Within RPBE, a GeNb3Te6(010) slab [Pnma] is found to have a *OH adsorption energy ΔE from RPBE of 1.58 eV.
a tetragonal YC2(110) slab (slab: large) was studied in RPBE, where its *OH adsorption energy ΔE from RPBE equals -1.01 eV.
Within RPBE, an IrSb(10-10) slab [P63/mmc] is found to have a *OH adsorption energy ΔE from RPBE of 0.53 eV, a *OOH adsorption energy ΔE from RPBE of 3.92 eV and an E_ads(OH) − E_ads(OOH) (RPBE) of -3.391 eV.
Within RPBE, a MoW2NbB4(211) slab [Amm2] (slab: large) is found to have a *OH adsorption energy ΔE from RPBE of -0.80 eV, a *N2 adsorption energy ΔE from RPBE of -0.51 eV and an E_ads(OH) − E_ads(N2) (RPBE) of -0.29 eV.
Within RPBE, a Ni3Se8(10-11) slab [R-3] (slab: large) is found to have a *OH adsorption energy ΔE from RPBE of 1.01 eV, a *OOH adsorption energy ΔE from RPBE of 4.29 eV and an E_ads(OH) − E_ads(OOH) (RPBE) of -3.276 eV.
Within RPBE, an Au4Pt5(0001) slab [P-3m1] (slab: large) is found to have a *OH adsorption energy ΔE from RPBE of 1.60 eV, a *OOH adsorption energy ΔE from RPBE of 4.73 eV and an E_ads(OH) − E_ads(OOH) (RPBE) of -3.134 eV.
Within RPBE, the (0001) surface of PtTe [R-3m] is found to have a *OH adsorption energy ΔE from RPBE of 1.03 eV, a *OOH adsorption energy ΔE from RPBE of 4.31 eV and an E_ads(OH) − E_ads(OOH) (RPBE) of -3.278 eV.
a stannite-type SnZnCu2S4(001) slab was studied in RPBE (remark: relaxed again to a volume 8% larger than its try's), where its *OH adsorption energy ΔE from RPBE equals 1.36 eV, its *OOH adsorption energy ΔE from RPBE equals 4.38 eV and its E_ads(OH) − E_ads(OOH) (RPBE) equals -3.017 eV.
Within RPBE, Zr7N8 [P-1] is found to have a *OH adsorption energy ΔE from RPBE of -1.18 eV, a *OOH adsorption energy ΔE from RPBE of 2.10 eV and an E_ads(OH) − E_ads(OOH) (RPBE) of -3.28 eV.
TiZr2N2 [Immm] (slab: large) was studied in RPBE (remark: −1.36 eV on another face), where its *OH adsorption energy ΔE from RPBE equals -1.655 eV.
Within RPBE, a Sn4SbTe3(001) slab [I4/mmm] (slab: large) is found to have a *OH adsorption energy ΔE from RPBE of 0.52 eV, a *OOH adsorption energy ΔE from RPBE of 3.90 eV and an E_ads(OH) − E_ads(OOH) (RPBE) of -3.374 eV.
an Al3Pd4La2(131) slab [Cmce] was studied in RPBE, where its *OH adsorption energy ΔE from RPBE equals -1.67 eV.
a Zn5AgLa2(132) slab [Cmcm] was studied in RPBE, where its *OH adsorption energy ΔE from RPBE equals -1.52 eV, its ΔE_Cl (RPBE) equals -2.23 eV and its E_ads(Cl) − E_ads(OH) (RPBE) equals -0.712 eV.
The (010) surface of ZrNiSi [Pnma] was studied in RPBE, where its *OH adsorption energy ΔE from RPBE equals -1.78 eV.
Within RPBE, In5Se [C2/m] (remark: +0.37 eV on another face) is found to have a *OH adsorption energy ΔE from RPBE of 0.08 eV.
Within RPBE, a Ni3S8(10-11) slab [R-3] is found to have a *OH adsorption energy ΔE from RPBE of 0.93 eV, a *OOH adsorption energy ΔE from RPBE of 4.25 eV and an E_ads(OH) − E_ads(OOH) (RPBE) of -3.321 eV.
a 211 MAX phase AlTa2C(0001) slab (slab: large) was studied in RPBE, where its *OH adsorption energy ΔE from RPBE equals -1.508 eV.
a Pt5Rh4(301) slab [I4/mmm] (slab: large) was studied in RPBE, where its *OH adsorption energy ΔE from RPBE equals 0.50 eV, its *OOH adsorption energy ΔE from RPBE equals 3.70 eV and its E_ads(OH) − E_ads(OOH) (RPBE) equals -3.19 eV.
Within RPBE, a W3B2(010) slab [Fddd] (slab: large) is found to have a *OH adsorption energy ΔE from RPBE of -2.079 eV.
a half-Heusler BiCuMg(110) slab was studied in RPBE, where its *OH adsorption energy ΔE from RPBE equals -0.94 eV, its ΔE_Cl (RPBE) equals -1.52 eV and its E_ads(Cl) − E_ads(OH) (RPBE) equals -0.583 eV.
Within RPBE, a CdPdSb(111) slab [F-43m] is found to have a *OH adsorption energy ΔE from RPBE of 0.32 eV, a *OOH adsorption energy ΔE from RPBE of 3.65 eV and an E_ads(OH) − E_ads(OOH) (RPBE) of -3.331 eV.
Within RPBE, an Ir3NiO6(11-1) slab [P2/m] is found to have a *OH adsorption energy ΔE from RPBE of -0.02 eV, a *OOH adsorption energy ΔE from RPBE of 3.15 eV and an E_ads(OH) − E_ads(OOH) (RPBE) of -3.174 eV.
Within RPBE, the (001) surface of SrTi2Bi2O [P4/mmm] (slab: large) is found to have a *OH adsorption energy ΔE from RPBE of -1.64 eV.
a ZrCu2Te3(20-1) slab [C2/m] was studied in RPBE (remark: relaxed again to a volume 9% larger than its try's), where its *OH adsorption energy ΔE from RPBE equals -0.34 eV, its *OOH adsorption energy ΔE from RPBE equals 3.06 eV and its E_ads(OH) − E_ads(OOH) (RPBE) equals -3.399 eV.